DFT results

A surface Ru atom (bonded to 9 Ru, and to F of the adsorbate; level with the adsorbate-free surface's top heavy atom; one of 4 alike) beside intact adsorbed WF6 on clean Ru(0001) surface (surface coverage 0.99 nm⁻²) was studied in r2SCAN+rVV10, where its Ru-Ru bond length (min) equals 2.59 Å, its d_max(Ru–Ru) equals 2.74 Å and its Ru–F bond length to the adsorbate equals 2.25 Å.